Calculated properties

alpha-Al2O3 [R-3c], point defect S(O), N↑ − N↓ equivalent to 0 μB at q = +2 and 1 μB at q = +1 by HSE06 + one-dimensional multiphonon theory (remark: one charge is never the lowest (negative U); a lower electronic state was found; one vibration describes it poorly; such values missed their lab check badly, and real capture can be far faster) -> σ_p(T = 300 K) for direct multiphonon capture of a hole at a defect of charge +1 2.3e-18 cm², σ_p(T = 150 K) for direct multiphonon capture of a hole at a defect of charge +1 2.6e-19 cm², σ_p(T = 450 K) for direct multiphonon capture of a hole at a defect of charge +1 7e-18 cm², direct multiphonon rate coefficient for hole capture at T = 300 K into the defect with initial charge q = +1 1.9e-11 cm³/s, local Arrhenius activation energy of the cross-section for capturing a hole at charge +1, near 300 K 0.07 eV
gas-phase DEA pathway from Co(SiCl3)(CO)3 to the fragment anion SiCl3⁻ and its neutral counterpart Co(CO)3 by ωB97M-V//ωB97X-D3(BJ) (remark: not checked against measurements; the double hybrid and the other functionals disagree) -> reaction threshold energy from thermochemistry at 0 K -0.81 eV
melt-quenched amorphous InGaZnO4 (quench rate 270 K/ps), 24 Ga atoms, pristine, quenched model 6 by DFT-r2SCAN (remark: not checked against measurements; a learned potential made the glass) -> standard deviation of the initial-state Ga 1s core-level shift across atoms 0.17 eV, lowest initial-state Ga 1s BE shift relative to the site average -0.27 eV, maximum ΔE_B(Ga 1s) (initial-state, relative to the atoms' mean) 0.37 eV
beta-Si3N4, Vac(N)-H(i), charge -1, spin 1/2, on the N site with 3 Si at a mean 1.74 Å, about C1 symmetry, nucleus: N with 3 Si at 1.73 to 1.77 Å, 1.77 Å from the atom with the most spin by r²SCAN on HSE06 geometries (remark: this charge is never the stable one) -> C_Q(¹⁴N) -2.15 MHz, N↑ − N↓ in the atom's Voronoi cell 0.065 electrons